First-principles data

According to r2SCAN+rVV10, rock-salt ScSb in Fm$\bar{3}$m has a DOS near E$_F$ (about ±0.2 eV) of 0.147 states/eV per atom.
At the PBEsol level, HfZr$_2$N$_3$ in I4/mmm (+0.8% axial strain in the [001] direction) shows a mean lateral strain ε$_{lat}$ of -0.125 %.
At the LDA level, NbMnB$_4$ in Pmmm (+3% axial strain in the [010] direction) shows a DOS near E$_F$ (about ±0.4 eV) of 0.454 states/eV per atom and a maximum local spin moment of 1.759 μB.
According to r²SCAN, ordered In$_{0.75}$Al$_{0.25}$N in Pm (under uniaxial strain of +2% in the [100] direction, other dimensions fixed) has an average electron effective mass of 0.09 m_0.
At the r²SCAN level, ZnScAlO$_4$ in Imma (remark: doubtful) shows a harmonic mean of the directional hole effective masses of 1.157 m_0.
At the HSE06@PBE level, ZrSi5N8 in I-4 (-0.75% biaxial strain in the (001) plane) shows a computed bandgap of 4.77 eV.
At the PET-OMat-S (machine-learned potential) level, Ni$_2$In$_3$ in P$\bar{3}$m1 (biaxial ε$_∥$ = -2%, (0001) plane) shows an E$_{strain}$ of 8.205 meV per atom and a mean in-plane stress σ$_∥$ (positive = tensile) of -3.690 GPa.
At the r²SCAN level, TiSiC$_2$ in P3m1 (biaxial ε$_∥$ = +3%, (0001) plane) (remark: doubtful) shows an average electron effective mass of 0.89 m_0.
According to r²SCAN, alpha-Ti (biaxial ε$_∥$ = +2.4%, (0001) plane) has a DOS near E$_F$ (about ±0.2 eV) of 0.848 states/eV per atom and a mean Fermi velocity ⟨v$_F$⟩ of 3.356 10⁵ m/s.
According to PBEsol, FeCoNi2B2 in Fmm2 has a DOS near E$_F$ (about ±0.2 eV) of 0.955 states/eV per atom, a spin polarization around the Fermi energy of -35.45 % and a maximum local spin moment of 1.764 μB.
According to GW (G0W0 from LDA), ZrO2 in P42/nmc (at 3 GPa) has a computed bandgap of 5.77 eV. Experiment gives ZrO2 (tetragonal, P42/nmc) at ambient pressure a band gap of 5.8 eV.
At the PBE level, InAl4P5 in R3m (-1% uniaxial strain along [0001]) (remark: without LO-TO splitting) shows a highest-frequency Γ mode without LO–TO splitting of 463 1/cm.
According to PBE, CdHg5Te6 in C2 has a shortest center-to-vertex distance in the Cd coordination polyhedron of 2.839 angstrom and a distance from Cd to its farthest first-shell neighbor of 2.994 angstrom.
At the PBEsol level, HfSi in Cmmm (on the lattice of TiSi) shows a minimum optical phonon frequency ω$_{min}$ at the Γ point (imaginary modes negative) of 176.6 1/cm.
At the PBEsol level, Ti$_3$WCo$_8$ in R3m shows a volume of 11.7 Å3/atom.
At the PET-OMat-S+D3(BJ) (machine-learned potential) level, GeSi$_2$N$_4$ in Pm (biaxial ε$_∥$ = -2.4%, (100) plane) shows a volume of 10.7 Å3/atom.
According to PET-OMat-S (machine-learned potential), Ta3Ga in Pm-3n has a volume of 17.6 Å3/atom.
According to MACE-MPA-0 (machine-learned potential), MoMn$_3$Ge$_4$ in R3 has a minimum optical phonon frequency ω$_{min}$ at the Γ point (imaginary modes negative) of 102.2 1/cm.
According to PBEsol, Heusler MnCo$_2$Ge (lattice parameters set to MnCo$_2$Si values) has a bulk modulus B of 287 GPa.
At the LDA level, BiRuO$_3$ in P4mm (at p = 10 GPa) shows a DOS near E$_F$ (about ±0.2 eV) of 0.590 states/eV per atom.
According to PBE, MgZn3O4 in I-42m (+3% biaxial strain in the (100) plane) has a minimum optical phonon frequency ω$_{min}$ at the Γ point (imaginary modes negative) of 131.9 1/cm.
At the PBEsol level, Ti$_5$V$_3$Si$_8$ in Cmmm (remark: without LO-TO splitting) shows a highest-frequency Γ mode without LO–TO splitting of 418 1/cm.
At the PBEsol level, W$_2$MoSi$_6$ in C222 (biaxial ε$_∥$ = -1.6%, (100) plane) shows a volume of 13.0 Å3/atom.
According to MACE-MPA-0 (machine-learned potential), AlTaO$_4$ in I$\bar{4}$m2 has a Voigt–Reuss–Hill shear modulus of 72.39 GPa, a polycrystalline Young's modulus (Hill) of 190.9 GPa, a single-crystal elastic constant C11 of 354.9 GPa, a single-crystal elastic constant C12 of 122.3 GPa, a single-crystal elastic constant C13 of 126.9 GPa and a single-crystal elastic constant C33 of 190.3 GPa.